Simulation summary

Co₂Ag₂CuRu in C2/m | DFT-HSE06 (remark: doubtful: it includes the strain energy of another functional's geometry) | ΔH_mix relative to CoAgCu (P2/m) and CoAgRu (P2/m) 36.81 meV atom⁻¹